Task: estimate the PBEsol ΔSCF on HSE06 geometries result for an O atom (bonded to 2 Al at 1.73 to 1.78 Å and 1 Zn at 1.91 Å; 2.9 Å from the defect's centre; 0.8 Å into the amorphous Al2O3 from the interface) at an O vacancy with added 2 H (charge +2; 0.1 Å into the amorphous Al2O3 from the interface) in a stack of amorphous InGaZn4O7 capped with amorphous Al2O3 (remark: atoms' shifts narrowly missed their lab check; one small model of the interface; includes a wider rearrangement of the stack; atoms move off their sites).
Answer: change in the same atom's O 1s binding energy on introducing the defect 0.71 eV, contribution of initial-state effects to the oxygen 1s XPS shift compared with the same atom without the defect 0.84 eV and ΔEB^final(O 1s), screening term only, vs. the same atom without the defect -0.13 eV

Q: What does LAK on r2SCAN geometries give for an O atom (bonded to 1 In, 2 Ga and 1 Zn at 1.82 to 2.25 Å) in a-InGaZnO (In:Ga:Zn = 2:2:1) (sample 7, generated by quenching, no defect introduced) (remark: such values missed their lab check; a learned potential made the glass)?
A: The ¹⁷O NMR quadrupolar coupling parameter C_Q is 3.69 MHz.

Task: estimate the optB88-vdW//rev-vdW-DF2 result for Zn3V (Pm-3m, cubic) (remark: not checked against measurements).
Answer: enthalpy of formation -0.1 eV per atom

Q: What does r2SCAN+rVV10 give for HCl adsorbed on AlN(10-10), with one F on each top Al and one H on each top N (coverage 1.08 per nm², intact)?
A: The adsorption-induced deformation energy of the surface is 0.02 eV, the adsorbate deformation energy is 0.00 eV, the E_int between the deformed adsorbate and surface is -0.46 eV, the nonlocal correlation contribution to the adsorption energy (dispersion) is -0.13 eV, the change in zero-point energy upon adsorption is 0.04 eV and the highest harmonic ν̃ of the adsorbate is 2868 cm^-1.

Task: estimate the r2SCAN-D4/SMD//B3LYP-D4 result for the aqueous-phase hydrolysis of the V-O linkage by water in the VO(OH)2-OVO(OH)2 cluster representing V2O5 (pure-water hydrolysis, 3 explicit water molecules added) (remark: this method missed its lab check; the metal has fewer neighbors than in many solids, so may react far more easily than its film; the metal may hold too few waters; ωB97M-V's barriers on metals are below measured ones; forms with a further bridge, which can be much lower, were left out).
Answer: free energy of activation ΔG_act (25 °C, max. rise from reactants or any prior minimum) 60.2 kJ/mol and base-10 logarithm of the per-bond Eyring rate (s⁻¹) in neat water at 25 °C 2.2

Task: estimate the rev-vdW-DF2 result for CH2CCHCCH surface species on a RuAl(100) slab with aluminum termination.
Answer: shortest C–Al bond length between adsorbate and surface 2.06 Å, shortest C–Ru bond length between adsorbate and surface 2.15 Å, length of the C–H bond in the adsorbed state 1.10 Å and max. C-C bond length (adsorbate) 1.46 Å

Task: estimate the r2SCAN+rVV10 result for the etch step (*N)2(*NH)SiCl + HF(g) + NH3(g) → (*N)2(*NH)SiF + HCl(g) + NH3(g) (HF replacing Cl, with NH3 as the proton's relay) on β-Si3N4(0001) with 6.0 × 10¹⁴ Cl/cm² and 6.0 × 10¹⁴ NH/cm² (1.50 nm² surface cell) (remark: the saddle covers only a later part of the step).
Answer: ZPE correction to Ea (adsorbed state → TS) 0.09 eV and change in zero-point energy from the separated reactants to the transition state 0.24 eV

Task: estimate the DD-r2SCAN result for S_Si–V_Si in Si (total magnetic moment 0 μB for q = 0 and 1 μB for q = -1) (remark: the spin is unsure).
Answer: (−1/0) thermodynamic transition level above the valence band edge 0.99 eV and (−1/0) thermodynamic transition level below the conduction band edge 0.16 eV

Q: What does ωB97M-V//ωB97X-D3(BJ) give for gaseous RhOCl⁺ (cation of: chlorooxorhodium) (remark: a ground state's spin is unsure)?
A: The spin degeneracy of the electronic ground state is 2.

Q: What does ωB97M-V//ωB97X-D3(BJ) give for the pre-reaction complex of the gas-phase oxidative addition W(CO)5 + CH3OH → WH(CH3O)(CO)5 (2S+1 = 1) (remark: not checked against measurements)?
A: The enthalpy minus the summed enthalpies of the isolated reactants, all at 298 K is -98.8 kJ/mol.

Q: What does ωB97M-V//ωB97X-D3(BJ) give for gaseous CH3CH2CHCH2CH2CH3 (remark: not checked against measurements; the ion is at best metastable)?
A: The EA_ad is -0.02 eV.

Task: estimate the PBE0-D3(BJ)//ωB97X-D3(BJ) result for gaseous BH(NH3) (name: amminehydridoboron) (remark: not checked against measurements; a ground state's spin is unsure).
Answer: IE_v 6.38 eV and AIE 6.00 eV

Q: What does binary-encounter-Bethe (BEB) theory on Hartree-Fock orbitals with an ωB97M-V threshold give for gaseous MoF2Cl3 (name: trichlorodifluoromolybdenum) (remark: not checked against measurements; its ionization threshold is unsure; Hartree-Fock's electronic state may differ from DFT's)?
A: The peak electron-impact TICS is 14.0 Å² and the electron kinetic energy at the ionisation cross-section peak (E_peak) is 83 eV.

Task: estimate the B3LYP-D4/C-PCM result for the second transition state in the aqueous cleavage of the Ge-Si bond of GeH2(SiH3)-SiH3 (a cluster model of SiGe) by OH⁻ with N(CH3)4⁺ (3 further explicit waters, etchant at 1 mol/L, its parts already together, direct path with no adduct; at this point: H transfer).
Answer: Ge-Si bond distance (bond to the leaving group) 4.157 Å and abs(ν_imag) 1215 cm^-1

Q: What does DFT (r2SCAN) give for an O atom (bonded to 1 In and 2 Ga; 2.75 Å from the defect) at an O vacancy holding two H (charge 0; as two H on metals; the missing O was bonded to 2 Ga and 1 Zn; nearest metals Ga at 1.7 Å, Zn at 2.0 Å, Ga at 2.0 Å, Ga at 3.1 Å and In at 3.4 Å) in a-InGaZnO (In:Ga:Zn = 1:3:2) (remark: such values missed their lab check; a learned potential made the glass)?
A: The ¹⁷O NMR quadrupolar coupling parameter C_Q is 5.08 MHz and the η (EFG) is 0.46.

Q: What does DFT (r2SCAN) give for off-center Cl on the Al site in CuAl (No. 12) (the 4i Al site whose nearest neighbor is Cu at 2.50 Å, cell with β = 125°)?
A: The relaxation volume in a 240-site supercell is 10.7 Å^3, the shortest defect–Al distance is 2.27 Å, the off-center displacement of the Cl defect atom is 0.89 Å and the Bader charge on the Cl point-defect atom is -0.83 e.